With HSE, we obtain for triclinic BiTeO₄ in P1, No. 1 a calculated largest energy gap near the Fermi level of 3.951 eV and a calculated energy gap between occupied and unoccupied states of 3.951 eV.

Calculations on MgCdS2 in Cm with GGA-PBEsol yield a ΔH_f of -1.0 eV atom⁻¹.

With HSE, we obtain for a (100) slab of tetragonal SrMgGaGe₂ in I4̄m2, No. 119 (8.6 Å thick film) a calculated band-gap energy of 0.0 eV.

Calculations on a (101̄0) slab of hexagonal Y₃Rh₂NiIn₃ in P6̄2m, No. 189 (6.4 Å thick film) with HSE yield a work function Φ of 3.2 eV.

Calculations on Se substituting for Be in orthorhombic BeSiN2 in Pna21 (1 in 8) with GW (G0W0@r2SCAN) yield a calculated largest energy gap near the Fermi level of 3.320 eV and a calculated energy gap between occupied and unoccupied states of 3.320 eV.

Calculations on triclinic ordered PdSi₀.₅Ge₂.₅P₂ in P1, No. 1 with r2SCAN+D3(BJ)-ATM yield a calculated band-gap energy of 0.0 eV.

Calculations on an ultrathin sheet of Zr₃TaSe₈ with HSE03 yield a work function Φ of 5.1 eV.

Calculations on Sr4InAu3N4 in I4mm with GGA-PBEsol (remark: doubtful: the cell and its end members may not have kept one structure) yield an energy of mixing ΔE_mix (reference states: SrInN and SrAuN, both in space group P4/nmm) of -25.25 meV per atom.

Calculations on a neutral S vacancy (next to 2 In and 1 Sc) in a sheet of ScInS3 (20-atom cell) with r²SCAN (remark: doubtful) yield an ionization energy of 6.5 eV.

With GGA-PBEsol, we obtain for Hf_{Sr} in orthorhombic SrCu₂O₃ in Cmmm, No. 65 (on 1 of 6 sublattice sites) an energy of substitution of -1.2 eV.

Calculations on a (0001) slab of rhombohedral CoTiO₃ (cobalt titanate) in R3̄, No. 148 (13.8 Å thick film) with r²SCAN yield a total magnetic moment per atom of 0.6 μ_B/atom.

With r²SCAN, we obtain for a (112̄0) slab of hexagonal SrZnOTe in P6₃mc, No. 186 (4.2 Å thick film) a γ_surf of 0.4 J/m2.

With GGA-PBEsol, we obtain for tetragonal Sc₄Zr in I4/m, No. 87 a cell volume per atom of 23 Å3/atom.

Calculations on V_{Hf}⁰ (site 2 of 2) in monoclinic Hf₂TiGeO₈ in P2, No. 3 (vs. pure elements, 36 atoms/cell) with HSE (remark: doubtful: two programs disagree under PBEsol) yield a formation energy of 16.4 eV.

Calculations on the (10-10) surface of AgTlO2 in R-3m (9.9 Å film) with LDA yield a work function Φ of 6.1 eV.

With GGA-PBEsol, we obtain for Mg_{Ga} in rhombohedral ordered In₀.₅Ga₀.₅AlO₃ in R3m, No. 160 (on 1 of 4 sublattice sites) (remark: doubtful) a M_tot per cell of 0.467 μB and a largest on-site spin moment of 0.095 μB.

Calculations on a slab cut parallel to the (0001) plane of Fe₂Co₃ (~8 Å slab cut parallel to {111} of the cubic parent structure, with Mn occupying the outermost Co sites) with r²SCAN yield a N(E) within ~0.2 eV of E_F of 0.584 states/eV per atom, a spin polarization near the Fermi level of -62.45 % and a largest on-site spin moment of 4.205 μB.

With r²SCAN, we obtain for VSnSe4 in P-1 a N(E) within ~0.4 eV of E_F of 0.542 states/eV per atom, a spin polarization near the Fermi level of 55.28 % and a largest on-site spin moment of 1.507 μB.

With r²SCAN, we obtain for Au_{Ru} in cubic WRu₁₂ in Im3̄, No. 204 (on 1 of 24 sublattice sites) an energy of substitution of 0.6 eV.

With r2SCAN+D3(BJ), we obtain for Na_{Nb} (site 1 of 3) in 4H-niobium diselenide in P6̄m2, No. 187 (on 1 of 16 sublattice sites) a unit-cell edge length a of 3.481 Å, a c lattice constant of 25.24 Å, an average distance from the dopant site to its 6 nearest neighbors of 2.742 Å and a volume change per atom of 0.763 %.

With rev-vdW-DF2, we obtain for a (112̄0) slab of rhombohedral In₂Ga₂N₃As in R3m, No. 160 (3.5 Å thick film) an electron affinity of 4.0 eV.

With HISS, we obtain for a (112̄0) slab of trigonal LiRaFeF₆ in P312, No. 149 (8.0 Å thick film) a total magnetic moment per atom of 0.6 μ_B/atom.

With r²SCAN, we obtain for tetragonal SrB₂C₂ in P4/mbm, No. 127 a cell volume per atom of 12 Å3/atom.

With mBEEF, we obtain for tetragonal ordered ScAs₀.₂₅P₀.₂₅Sb₀.₅ in P4/mmm, No. 123 (remark: doubtful: it includes the strain energy of another functional's geometry) an energy of mixing ΔE_mix (reference states: Sc₂AsSb and Sc₂PSb, both in space group P4/mmm) of 2.263 meV per atom.

With PET-OMat-S (machine-learned potential), we obtain for monoclinic Co₁₆Ni₂P₉ in Cm, No. 8 (two dopants in close proximity) (remark: doubtful) an energy of the pair relative to the two isolated defects of -0.174 eV.

Calculations on V_{Si}⁰ (site 1 of 3) in monoclinic ordered Ge₁.₅Si₁.₅N₄ in Cc, No. 9 (28-atom supercell) with GGA-PBEsol yield a calculated largest energy gap near the Fermi level of 2.267 eV and a calculated energy gap between occupied and unoccupied states of 0.000 eV.

Calculations on tetragonal ordered Co₂FeSi₀.₇₅Ge₀.₂₅ in P4/mmm, No. 123 with PET-OMat-S (machine-learned potential) (remark: doubtful: it relaxed to a cell whose proportions differ from the given one's by over 8%) yield a ΔH_f of -0.3 eV atom⁻¹.

With BEEF-vdW, we obtain for tetragonal ordered LaIr₂Ge₀.₅Si₁.₅ in P4̄m2, No. 115 a N(E) within ~0.4 eV of E_F of 0.529 states/eV per atom.

Calculations on a (100) slab of orthorhombic Cu₂AlTeSe₂ in Cmc2₁, No. 36 (11.8 Å thick film) with r²SCAN yield a γ_surf of 0.3 J/m2.

Calculations on orthorhombic Ta₅Pt in Cmmm, No. 65 with r2SCAN+D3(BJ)-ATM yield a N(E) within ~0.2 eV of E_F of 0.722 states/eV per atom.

With GGA-PBEsol, we obtain for rhombohedral Hf₂ZrN₂ in R3m, No. 160 a N(E) within ~0.4 eV of E_F of 0.610 states/eV per atom.

Calculations on a (001) slab of tetragonal LaVO₄ (lanthanum vanadate) in I4₁/a, No. 88 (11.9 Å thick film) with HSE yield an ionization energy of 7.8 eV.